DFT results

Calculations on Co2FeSi in Fm-3m with DFT (PBEsol) yield a ρ(300 K) of 7.0 micro-ohm cm.
With DFT (r2SCAN), we obtain for Sc2Ir5P2 in P4/mmm, tetragonal a ρ(300 K) of 24.0 micro-ohm cm.
With DFT (r2SCAN), we obtain for NiPdSi2 in P21/m, monoclinic a ρ(300 K) of 16.0 micro-ohm cm.
Calculations on HfNb15 in Pm-3m with PBEsol + SOC yield a ρ(300 K) of 30.0 micro-ohm cm.
Calculations on SrBi3 in Pm-3m with PBEsol + SOC yield a ρ(300 K) of 47.0 micro-ohm cm.
With DFT (r2SCAN), we obtain for TbCoSi3 in I4mm, tetragonal a ρ(300 K) of 22.0 micro-ohm cm.
Calculations on SrAg4In8 in I4/mmm, tetragonal with DFT (r2SCAN) yield a ρ(300 K) of 24.0 micro-ohm cm.
Calculations on Rh2B in Pnma, orthorhombic with DFT (r2SCAN) yield a ρ(300 K) of 63.0 micro-ohm cm.